First-principles data

We ran rev-vdW-DF2 on CH3C(CH3)N adsorbed on Al-terminated θ-CuAl2(001) and found that its shortest adsorbate-to-substrate C–Al bond distance is 2.09 Å, its shortest adsorbate-to-substrate N–Al bond distance is 1.86 Å, its adsorbate C–C bond length is 1.53 Å and its intra-adsorbate C–N bond length is 1.47 Å.
We ran ωB97X-D3(BJ) on the gas-phase abstraction Mo(PhEt)2 + H → Mo(cyclo[C(CH2CH2)CHCHCHCHCH])(PhEt) + H2 (PhEt: ethylbenzene) and found that its entropy change of the reaction at 298 K and 1 bar is 30.7 J/(mol K) and its zero-point energy correction to the reaction enthalpy is -12.7 kJ mol⁻¹.
We ran ωB97M-V/SMD//B3LYP-D4 on the breaking of the Si-N bond of the SiN_x model cluster Si(OH)₃-NH₂ by the H₃PO₄/H₃O⁺ pair in water (3 more waters included explicitly, 1 mol dm⁻³ etchant with its components already associated, proceeds associatively) (remark: this method missed its lab check) and found that its Gibbs free energy of association of the separated reactants into the reactant complex at 25 °C is -15.7 kJ mol⁻¹, its relative Gibbs energy of TS1 (Si-O formation, 25 °C, separated reactants taken as zero) is -11.3 kJ mol⁻¹, its Gibbs free energy of the intermediate (adduct) relative to the separated reactants at 25 °C is -42.2 kJ mol⁻¹, its Gibbs free energy of TS2 (Si–N bond cleavage with H transfer) relative to the separated reactants at 25 °C is -18.8 kJ mol⁻¹ and its Gibbs energy ΔG of the post-reactive complex relative to the reactants at infinite separation (25 °C) is -92.1 kJ mol⁻¹.
We ran LAK on r2SCAN geometries on an O atom (bonded to 1 In and 2 Ga; 3.10 Å from the defect) at an O vacancy holding two H (charge 0; as two H on metals; the missing O was bonded to 2 In and 2 Zn; nearest metals In at 1.9 Å, In at 2.2 Å, Zn at 2.3 Å, Zn at 2.3 Å and Ga at 3.4 Å) in a-InGaZnO₄ (low density, 5.24 g/cc) (remark: such values missed their lab check; a learned potential made the glass) and found that its ¹⁷O QCC (C_Q) is 4.54 MHz.
We ran r2SCAN on r2SCAN+rVV10 geometries on an O atom (bonded to H and C, and to Rh of the surface) of intact adsorbed iPrOH on bare Rh(111) slab (surface concentration Γ = 1.01 nm⁻²) and found that its Bader atomic charge q(O) in the electronic ground state is -1.15 e, its q_Bader(O) with the core hole (hole charge included) is -0.83 e and its Bader electrons gained by the adsorbate upon core-hole creation (overestimates the charge transfer) is 0.42.
When a substrate-free Hf₀.₅Zr₀.₅O₂ film with a thickness of 6 cation layers, cut parallel to the (001) plane of the polar Pca21 crystal (polar axis c, Hf and Zr in alternate planes, at +3% biaxial strain, with 1 × (OH⁻ added on the positive face and H⁺ added on the negative face) per 28 Å² cell) is calculated with r2SCAN on r2SCAN+rVV10 geometries (remark: not checked against measurements; includes the effect of the field from its faces' net charge; rough, as the bare film leaves this phase), the adsorption energy ΔE_ads of H₂O on the bare slab, normalized per pair of surface charges added (negative if stabilizing) is -0.572 eV.
We ran HSE06 on nitrogen substituting for oxygen in amorphous indium gallium zinc oxide (In:Ga:Zn = 1:4:1) (O site, originally CN = 3 with r(O–Ga) = 1.83, 1.92, 2.15 Å) (remark: a learned potential made the glass; not checked against measurements, and a related check on crystals missed; the RPA puts such levels lower in energy; one site in one model; includes a lasting rearrangement of the glass) and found that its (+/-) transition level below the conduction band is 1.10 eV.
When the reaction SiH2CH3* → SiH2* + CH3* (decomposition of an adsorbed fragment; the group's CH3 moves to a surface Ge atom that is two bonds from its site, and its Si atom bonds to a surface Ge atom that is two bonds from its site) at the two atoms of one dimer (Ge-SiH2CH3 and Ge-H) on otherwise clean 1 ML Ge/Si(001)-(2×1) (surface cell area 2.36 nm²) is calculated with HSE06-D3(BJ)//r2SCAN+rVV10 (remark: r2SCAN+rVV10 missed its lab check on barriers; a state with two lone dangling bonds may have a lower, spin-polarized form; a structure isn't fully relaxed), the activation energy barrier (Ea) is 1.71 eV and the reverse barrier is 1.52 eV.